Calculated properties

When a (001)-oriented La₂CuS₄ surface in P2₁/c, monoclinic (top layer S, then La, from the bulk band edges) is calculated with DFT-r2SCAN, the ionization potential is 4.06 eV.
When the (210) surface of MgCd3O4 in P-43m (ending in half a plane of Cd over O, Mg (out of MgCd) and O, from the bulk band edges) is calculated with DFT-r2SCAN, the ionization potential is 5.45 eV.